[HSE12s] TaVGe4 (space group C2/m, No. 12): lowest optical phonon frequency at Γ (imaginary shown as negative) = 133.6 cm^-1
[PET-OMat-S (machine-learned potential)] Pb5Be2S4Se3 (space group R3m, No. 160) (remark: doubtful: it relaxed to a cell whose proportions differ from the given one's by over 8%): formation enthalpy = -0.41 eV atom⁻¹
[WC] TaHf2C2 (space group R-3m, No. 166): electronic density of states near the Fermi level (within about 0.2 eV) = 0.668 states/eV per atom
[PBEsol] Cd2Sn2As2BiSb (space group C2): polycrystalline shear modulus in the Voigt-Reuss-Hill approximation = 17.85 GPa, Young's modulus (Voigt–Reuss–Hill average) = 47.09 GPa, frequency of the highest optical mode at Γ in the computed cell = 199.9 cm^-1, alloy formation enthalpy from the I212121 parent compounds CdSnAsSb and CdSnAsBi = 0.699 meV per atom, Poisson's ratio (Voigt–Reuss–Hill average) = 0.319, polycrystalline longitudinal elastic wave velocity vl = 3.290 km s⁻¹
[DD-r2SCANH] IBrCl2 (space group P-1), at 2 GPa: theoretical direct gap Eg,dir = 3.043 eV
[PBEsol] RuSc2Mg3 (space group P4/mmm, No. 123): electronic density of states near the Fermi level (within about 0.2 eV) = 0.454 states/eV per atom, polycrystalline shear modulus in the Voigt-Reuss-Hill approximation = 33.31 GPa, Young's modulus (Voigt–Reuss–Hill average) = 83.91 GPa, C11 = 141.9 GPa, C12 = 24.80 GPa, C13 = 43.05 GPa
[PBEsol] Ga2RbCsO4 (space group I-4, No. 82): CBM effective mass = 0.35 mₑ
[SevenNet-0 (machine-learned potential)] Cu5AgTa2 (space group P4/mmm, No. 123): incompressibility = 193 GPa
[PET-OMat-S (machine-learned potential)] Ca2RuRhGe2 (space group P-4m2): C44 = 30.01 GPa, Poisson's ratio (Voigt–Reuss–Hill average) = 0.246, polycrystalline longitudinal elastic wave velocity vl = 4.499 km s⁻¹, transverse sound velocity vt of the polycrystalline aggregate = 2.612 km s⁻¹, Debye characteristic temperature from elastic data = 313.6 K
[r2SCAN+rVV10] chalcopyrite CuInSe2 (space group I-42d), +0.8% biaxial strain in the (110) plane: strain energy = 1.012 meV per atom, average in-plane stress (tensile positive) = 0.832 GPa
[MACE-MPA-0 (machine-learned potential)] ZrCoZn (space group Cmcm) (remark: without LO-TO splitting): maximum zone-center phonon frequency (no LO-TO splitting) = 231 cm^-1
[LDA] ZrSn2SiO8 (space group Cmm2): CBM effective mass = 0.34 mₑ
[r2SCAN] GaMn2Cr (space group Fm-3m, No. 225): theoretical bandgap energy = 0.00 eV
[vdW-DF-C09] AlCu2Mn Heusler alloy: net magnetic moment μ = 0.85 Bohr magnetons per atom; vs observed: saturation moment per atom = 1.02 μB (0 K)
[r2SCAN] AgZnSrBa (space group F-43m, No. 216): atomic volume = 31.8 A^3/atom
[r2SCAN] monoclinic hafnia: theoretical bandgap energy = 4.59 eV; vs observed: band gap = 6.0 eV (monoclinic, approximate)